DFT results

* BiSbSeTe2 (space group P1, no. 1), substitutional Mg impurity at the Bi site (MgBi) (next to 1 Se and 5 Te), 1 in 6: PBE+D3(BJ) energy of substitution -0.92 eV